Calculated properties

Gd6O12W (0001) [R-3] / DFT-r2SCAN / surface energy σ 0.84 J/m^2